Computed values

We ran r²SCAN on the Al(Sc)–Zr(Sc) pair in cubic Sc2O3 (Ia-3) (charge state -1, on the Sc site with 6 O neighbors at 2.12 Å and the Sc site with 6 O neighbors at 2.08–2.16 Å) (remark: such values missed their lab check, which had only other elements) and found that its initial-state Sc 2p binding-energy shift from the perfect crystal (one atom 2.8 Å from the defect's centre) is -0.12 eV, its initial-state Sc 2p binding-energy shift from the perfect crystal (one atom 3.2 Å from the defect's centre) is -0.77 eV, its initial-state Sc 2p binding-energy shift from the perfect crystal (one atom 3.9 Å from the defect's centre) is -0.46 eV, its initial-state Sc 2p binding-energy shift from the perfect crystal (mean over 2 atoms 4.2 Å from the defect's centre) is -0.15 eV, its initial-state Sc 2p binding-energy shift from the perfect crystal (one atom 4.6 Å from the defect's centre) is -0.74 eV and its initial-state Sc 2p binding-energy shift from the perfect crystal (one atom 4.7 Å from the defect's centre) is -0.17 eV.